DFT results

Formula; Symmetry; Case; Theory; Remark; Result
1T-vanadium diselenide; #164; Nb_V, 1/9 substitution; r2SCAN; doubtful: it includes the strain energy of another functional's geometry; substitution energy -0.5 eV
MnAu3; #139; -; PBEsol; -; "elastic constant C12 147.3 GPa; elastic constant C13 145.4 GPa; elastic constant C33 185.1 GPa; elastic constant C44 55.86 GPa; largest spin moment on one atom 4.077 μB; Poisson's ratio (Hill average) 0.401"
Zr3MoRu2Si3; #8; Hf_Zr (site 1 of 2), 1/9 substitution; WC; doubtful: it includes the strain energy of another functional's geometry; substitution energy 0.0 eV
VGeSb; -; thin (100)-oriented layer, ~7 Å thick, indexed on the ordered crystal's axes, outermost V replaced by Ti; PBEsol+DMFT; -; "largest lasting moment of a d shell in the paramagnet 0.359 μB; largest instantaneous moment of a d shell 1.925 μB; mass enhancement of the quasiparticles 1.260"